Computed values

Task: estimate the DFT-r2SCAN result for Ir2Te3 (R-3c).
Answer: imaginary part of the interband dielectric function at 0.5 eV 6.6, imaginary part of the interband dielectric function at 0.75 eV 6.1, imaginary part of the interband dielectric function at 1 eV 15, imaginary part of the interband dielectric function at 1.25 eV 25, imaginary part of the interband dielectric function at 1.5 eV 21 and imaginary part of the interband dielectric function at 2 eV 17

Task: estimate the DFT-r2SCAN result for Zr4PtGa (I422).
Answer: DOS at EF with SOC 0.84 per eV per atom

Q: What does r2SCAN+rVV10 give for LiBaPmSe3 (P21/m)?
A: The cell volume per atom is 28.5 Å3/atom.

Task: estimate the r2SCAN+U result for Bi11Co2O20 (P1).
Answer: ΔE_hull 53 meV per atom, D_calc 8.59 g cm⁻³ and formation energy with SOC -1.146 eV/atom